First-principles data

Mo3In2O12 (space group C2/c) | DFT-HSE06 | calculated band gap 4.37 eV